First-principles data

* BaFe2IrO6(O2) in C2/m: r2SCAN+U DOS at the Fermi level 0.070 per eV per atom